[DFT (PBEsol)] Co1 Ge2 Y1 (Cmcm), (100) face, thickness t = 6.1 Å: work function φ = 4.1 eV
[r²SCAN+D3(BJ)-ATM] YZr5In6 (Immm), (001) surface, 20.0 Å film: work function φ = 3.9 eV
[hybrid DFT (HSE06)] CaPtZn3, (110) film, about 10 Å thick ({112} on the underlying tetragonal axes), with Ba for the outermost Ca: work function φ = 2.8 eV
[r²SCAN+D3(BJ)-ATM] Ga1 Mg4 Sn5 (P4/mmm), (110) face, thickness t = 4.7 Å: work function φ = 4.2 eV
[HSEsol] In2 Te1, slab model of the (100) surface, ca. 9 Å thick, outermost indium exchanged for gold: work function φ = 5.1 eV
[DFT (PBEsol)] Hf1 N5 Ti2 Zr2 (I4mm), (110) face, thickness t = 6.6 Å: work function φ = 2.5 eV
[EV93] In1 Ru2 Y3 (P4/mmm), (110) face, thickness t = 9.7 Å: work function φ = 3.1 eV
[r²SCAN+SOC] Mo4 Nb1 W2 (I4mm), (100) face, thickness t = 7.9 Å: work function φ = 4.0 eV
[hybrid DFT (HSE06)] Mg3Ga2Al, (010) film, about 7 Å thick ({001} on the underlying tetragonal axes): work function φ = 3.6 eV
[hybrid DFT (HSE06)] B3 Hf2 (Cmcm), (100) face, thickness t = 6.9 Å: work function φ = 4.6 eV
[DFT (r2SCAN)] Ni3 Rh1 (Pm-3m), (111) face, thickness t = 4.1 Å: work function φ = 5.0 eV
[hybrid DFT (HSE06)] Al2 La3 Sn2 (Immm), (010) face, thickness t = 4.6 Å: work function φ = 3.1 eV
[r²SCAN+SOC] LaRhSn2 (Cmcm), (001) surface, 6.9 Å film: work function φ = 4.0 eV
[DFT (LDA)] Hf1 S1 Te1 (Pm), 2D sheet, number of layers: 1: work function φ = 5.1 eV
[GAM] P1 S1 Y1 Zn1, P_{S}^{0} in a sheet, supercell of 32 atoms: work function φ = 6.0 eV
[hybrid DFT (HSE06)] Bi2 La3 Se1 (P-3m1), (10-10) face, thickness t = 15.7 Å: work function φ = 3.0 eV
[DFT (LDA)] Ir3 Pt1 (R-3m), (11-20) face, thickness t = 4.1 Å: work function φ = 4.8 eV
[DFT (r2SCAN)] Nb1 Rh1 (Pmma), (100) face, thickness t = 20.4 Å: work function φ = 4.2 eV
[hybrid DFT (HSE06)] B1 C1 Cu1 Y1 (P4/nmm), (100) face, thickness t = 7.1 Å: work function φ = 3.2 eV
[DFT (PBEsol)] Sr2MgZn (P4/mmm), (110) surface, 11.0 Å film: work function φ = 2.7 eV
[DFT (LDA)] As1 P1 V1 W1 (Pmn21), (010) face, thickness t = 5.7 Å: work function φ = 4.9 eV
[hybrid DFT (HSE06)] Ge1 Hf1, slab model of the (001) surface, ca. 10 Å thick, outermost germanium exchanged for silicon: work function φ = 3.5 eV
[DFT (r2SCAN)] Ir2 Ti1 (Cmmm), (100) face, thickness t = 5.8 Å: work function φ = 4.9 eV
[DFT (PBEsol)] LaPdAgSn2 (P4/nmm), (100) surface, 6.8 Å film: work function φ = 4.0 eV
[DFT (PBEsol)] C5 Ta4 W1, slab model of the (100) surface, slab thickness ca. 14 Å, Miller indices {211} in the underlying cubic lattice, Nb substitution at the outermost Ta positions: work function φ = 4.0 eV
[r²SCAN+D3(BJ)] S8 Ta5 (C2/m), 2D sheet, number of layers: 1: work function φ = 5.9 eV
[DFT (PBEsol)] Y2NBi, (100) film, about 11 Å thick (on the ordered crystal's own axes): work function φ = 3.3 eV
[SG4] Ag1 Hf1 Mg1 Zr1, slab model of the (110) surface, thickness: approx. 9 Å: work function φ = 3.7 eV
[DFT (PBEsol)] Hf2 N2 Zr1 (R3m), (11-20) face, thickness t = 6.4 Å: work function φ = 3.5 eV
[HSE12+SOC] Ir5 V1 (Cmmm), (100) face, thickness t = 5.7 Å: work function φ = 5.1 eV
[DFT (LDA)] Co1 Zr4 (Ibam), (010) face, thickness t = 18.9 Å: work function φ = 2.9 eV
[rVV10] Cu1 Ta1 (P4/nmm), (101) face, thickness t = 10.4 Å: work function φ = 4.8 eV